crystal	space group	system	theory	remark	conduction-band effective mass [m_e]
GeBi2Te4	No. 166	-	r²SCAN+rVV10	-	0.15
Sr2Br3I	No. 187	-	LDA	-	0.40
PbGeSi4N8	No. 160	-	GFN1-xTB (tight binding)	-	0.52
TaLi7O6	No. 146	-	rev-vdW-DF2	doubtful	2.52
Al4PAs3	Pmm2	-1.6% biaxial strain in the (001) plane	r²SCAN	-	0.31
InGaAlN3	Cmc21	at 5 GPa	PBEsol	-	0.18
Ga2BP3	No. 44	-	r²SCAN	-	0.34
AlScLa2O6	No. 123	-	r²SCAN	-	0.59
ZrHf2GeSi2N8	No. 5	-1% uniaxial strain along [010]	vdW-DF-cx	doubtful: the differences between the cells may be largely numerical noise or rounding	0.63
ZnMg6O7	No. 166	-	r²SCAN	-	0.48
baddeleyite (ZrO2)	-	-	PBEsol	-	1.41
InSc7N8	No. 10	-	PBEsol	doubtful	0.26
AlGaAg2O4	No. 12	-	PBEsol	doubtful: the gap is so narrow that the bands may be inverted	0.25
Ag3AsS3	C2/c	-3% uniaxial strain along [001]	r²SCAN	-	0.97
GeSiO4	No. 20	+1.2% shear strain between [010] and [100]	PBE	-	0.54
Sn2Ge2SeTe3	No. 8	+1.6% uniaxial strain along [001]	r²SCAN	-	0.16